DFT results

transition-state theory on r2SCAN+rVV10 run on amorphous SiO2 film surface with an areal OH density of 4.1/nm², reaction O-H* + Hf(NO3)4 → O-Hf(NO3)3* + HNO3 at a full inhibitor layer of acetic acid (bound by AcOH + OH* → C2H3O2* + H2O; 3.4 per nm²), less one molecule per cell,, supercell area 1.45 nm², p_gas = 10 Pa (remark: not checked against measurements; one patch of a glass that a learned potential made; the slab has a lower form; with estimated vibrations) finished: log10 of the net turnover frequency in s⁻¹ at 150 °C, neglecting competing reactions = 1.2, log10 of the net turnover frequency in s⁻¹ at 250 °C, neglecting competing reactions = 2.7, log10 of the net turnover frequency in s⁻¹ at 350 °C, neglecting competing reactions = 2.1